First-principles data

DFT-LDA gives La2Cu2Ag(061) surface (space group Cmmm, No. 65) a surface energy of 1.08 J/m².